Simulation summary

r2SCAN meta-GGA gives SrIn2O4 (Pnma) ((001) in-plane biaxial strain of -0.8%) a lowest optical phonon frequency at Γ (imaginary shown as negative) of 73.04 1/cm, a mean high-frequency relative permittivity of 4.166 and a mean long-wavelength refractive index of 2.041. r2SCAN meta-GGA gives La2Ir2Zn (Immm) a calculated band gap of 0.00 eV.